DFT results

* baddeleyite-type HfO2, point defect W_i, total magnetic moment 1 μB for q = +5 and 0 μB for q = +4: r²SCAN (remark: the spin is unsure; an unsure charge correction; such values missed their lab check) emission FWHM at 0 K for electron capture in charge state +5 0.48 eV